Crystal; System; Functional; Remark; E_form(q = +1) with respect to the H-passivated site [eV]; E_form(q = 0) with respect to the H-passivated site [eV]; E_form(q = -1) with respect to the H-passivated site [eV]
SiO2 on Si(001) under 1.5% biaxial tension; Si dangling bond (backed by three Si, a centre of the Pb family) near the interface, Si side, 0.9 Å from interface 1, Fermi level at the top of the Si valence band, w.r.t. H2 molecules; HISS; "one site in one model; not checked against measurements"; 1.27; 1.25; 2.38